First-principles data

With HSE06, we obtain for nitrogen substituting for oxygen (N$_{\mathrm{O}}$) (next to 4 In) in In$_{3}$AlO$_{6}$ (space group P-6m2) (1 in 18) (remark: doubtful: it includes the strain energy of another functional's geometry) a ΔE$_{sub}$ of 5.30 eV.

Calculations on cadmium substituting for tin (Cd$_{\mathrm{Sn}}$) in A15 Ta$_{3}$Sn (1 in 8) with GGA-PBEsol yield a ΔE$_{sub}$ of 1.57 eV.

Calculations on bismuth substituting for tellurium (Bi$_{\mathrm{Te}}$) (site 2 of 3) in WMo$_{3}$Se$_{5}$Te$_{3}$ (space group Pm) (1 in 6) with r2SCAN+rVV10 yield a ΔE$_{sub}$ of 1.46 eV.

Calculations on indium substituting for zinc (In$_{\mathrm{Zn}}$) (next to 6 Pd and 8 Zn) in Pd$_{2}$Zn$_{3}$ (space group R-3m) (1 in 21) with HSE06 yield a ΔE$_{sub}$ of 0.16 eV.

Calculations on F substituting for N in CuBC4N4 (space group P-43m) (1 in 16) with HSE06 (remark: doubtful: it includes the strain energy of another functional's geometry) yield a ΔE$_{sub}$ of 1.07 eV.

Calculations on aluminum substituting for tin (Al$_{\mathrm{Sn}}$) (site 3 of 3) in Sn$_{3}$Ge$_{5}$ (space group Cm) (1 in 12) with PET-OMAD-S (machine-learned potential) yield a ΔE$_{sub}$ of 0.13 eV.

Calculations on yttrium substituting for barium (Y$_{\mathrm{Ba}}$) in barium dicarbide (space group C2/c) (1 in 8) with r2SCAN+D3(BJ)-ATM yield a ΔE$_{sub}$ of -0.41 eV.

With r²SCAN, we obtain for magnesium substituting for manganese (Mg$_{\mathrm{Mn}}$) in MnFe$_{2}$Cd (space group P4/mmm) (1 in 8) a ΔE$_{sub}$ of 0.18 eV.

With GGA-PBEsol, we obtain for silicon substituting for aluminum (Si$_{\mathrm{Al}}$) (site 4 of 6) in ScAl$_{3}$N$_{4}$ (space group P3m1) (1 in 18) a ΔE$_{sub}$ of 1.60 eV.

Calculations on antimony substituting for titanium (Sb$_{\mathrm{Ti}}$) in Hf$_{2}$TiO$_{6}$ (space group P4$_{2}$/mnm) (1 in 4) with GGA-PBEsol yield a ΔE$_{sub}$ of 6.07 eV.

Calculations on chlorine substituting for nitrogen (Cl$_{\mathrm{N}}$) (4-fold site) in SrHf$_{2}$N$_{3}$ (space group C2/m) (1 in 15) with SG4 (remark: doubtful: it includes the strain energy of another functional's geometry) yield a ΔE$_{sub}$ of 3.18 eV.

Calculations on phosphorus substituting for nitrogen (P$_{\mathrm{N}}$) (site 2 of 2) in Sc$_{5}$MoN$_{6}$ (space group C2/m) (1 in 18) with r²SCAN yield a ΔE$_{sub}$ of 3.49 eV.

Calculations on zinc substituting for aluminum (Zn$_{\mathrm{Al}}$) (site 1 of 2) in GaAl$_{3}$P$_{4}$ (space group Pmm2) (1 in 12) with HSE06 (remark: doubtful: it includes the strain energy of another functional's geometry) yield a ΔE$_{sub}$ of 2.07 eV.

Calculations on Na substituting for Hf in HfNb2C2 (space group C2/m) (1 in 7) with GGA-PBEsol yield a ΔE$_{sub}$ of 4.66 eV.

With GGA-PBEsol, we obtain for Ni substituting for Rh in PuRh2 (space group Fd-3m) (1 in 16) a ΔE$_{sub}$ of 0.16 eV.

Calculations on strontium substituting for calcium (Sr$_{\mathrm{Ca}}$) in Ca$_{2}$LaIn$_{9}$ (space group P4/mmm) (1 in 4) with PET-OMAD-S (machine-learned potential) yield a ΔE$_{sub}$ of 0.16 eV.

Calculations on bismuth substituting for germanium (Bi$_{\mathrm{Ge}}$) (next to 8 Pd and 1 Zr) in ZrPd$_{3}$Ge$_{2}$ (space group Pmc2$_{1}$) (1 in 8) with SevenNet-l3i5 (machine-learned potential) yield a ΔE$_{sub}$ of 1.01 eV.

With HSE06, we obtain for In substituting for Au in Mg2PdAu4Zn (space group P4/mmm) (1 in 16) a ΔE$_{sub}$ of 0.27 eV.

With BEEF-vdW, we obtain for lanthanum substituting for yttrium (La$_{\mathrm{Y}}$) in Mg$_{3}$Y$_{3}$RhCuZn (space group P3) (1 in 9) (remark: doubtful: it includes the strain energy of another functional's geometry) a ΔE$_{sub}$ of 0.12 eV.

Calculations on substitutional Ti on the La site in RuLaBa2O6 (space group R-3) (1 in every 4 substituted) with HSE06 (remark: not the ground state; doubtful: it includes the strain energy of another functional's geometry) yield a ΔE$_{sub}$ of 0.92 eV.

With GGA-PBEsol, we obtain for Hg substituting for Ga (next to 8 Ga and 4 La) in LaScGa6 (space group P4/mmm) (1 in 24) a ΔE$_{sub}$ of 0.29 eV.

With r²SCAN, we obtain for phosphorus substituting for tellurium (P$_{\mathrm{Te}}$) (site 2 of 5) in MgHg$_{5}$SeTe$_{5}$ (space group P1) (1 in 15) a ΔE$_{sub}$ of 1.15 eV.

With PET-OMAD-S (machine-learned potential), we obtain for chlorine substituting for tellurium (Cl$_{\mathrm{Te}}$) (site 3 of 3) in La$_{6}$GeTe$_{5}$ (space group C2/m) (1 in 15) a ΔE$_{sub}$ of -0.35 eV.

With HSE06, we obtain for nickel substituting for silicon (Ni$_{\mathrm{Si}}$) in Ir$_{2}$Si (space group Pnma) (1 in 8) a ΔE$_{sub}$ of 2.59 eV.

Calculations on oxygen substituting for fluorine (O$_{\mathrm{F}}$) (site 4 of 6) in Ta$_{2}$AgF$_{12}$ (space group P-1) (1 in 24) with r2SCAN+D3(BJ) yield a ΔE$_{sub}$ of 2.84 eV.

Calculations on selenium substituting for sulfur (Se$_{\mathrm{S}}$) (site 2 of 6) in Hf$_{5}$S$_{6}$Te$_{4}$ (space group P3m1) (1 in 18) with rev-vdW-DF2 yield a ΔE$_{sub}$ of 0.52 eV.

With r²SCAN, we obtain for tin substituting for gallium (Sn$_{\mathrm{Ga}}$) in Ca$_{2}$InGaN$_{2}$ (space group P4mm) (1 in 4) a ΔE$_{sub}$ of 0.68 eV.

Calculations on Al substituting for Ge in Sc3CoIn3Ge2 (space group P31m) (1 in 6) with HSE06 yield a ΔE$_{sub}$ of 0.48 eV.

With BEEF-vdW, we obtain for cobalt substituting for tellurium (Co$_{\mathrm{Te}}$) (site 2 of 5) in Ga$_{7}$Te$_{10}$ (space group R32) (1 in 20) (remark: doubtful: it includes the strain energy of another functional's geometry) a ΔE$_{sub}$ of 1.85 eV.

With optB88-vdW, we obtain for selenium substituting for sulfur (Se$_{\mathrm{S}}$) (site 2 of 8) in ZrTi$_{2}$SnS$_{8}$ (space group P3m1) (1 in 24) (remark: doubtful: it includes the strain energy of another functional's geometry) a ΔE$_{sub}$ of 0.64 eV.

Calculations on barium substituting for strontium (Ba$_{\mathrm{Sr}}$) in SrCuCrAs$_{2}$ (space group I-4m2) (1 in 5) with MACE-MPA-0 (machine-learned potential) yield a ΔE$_{sub}$ of -0.01 eV.

With LDA, we obtain for niobium substituting for neptunium (Nb$_{\mathrm{Np}}$) in neptunium disilicide (space group C2/c) (1 in 8) (remark: doubtful: it includes the strain energy of another functional's geometry) a ΔE$_{sub}$ of 0.35 eV.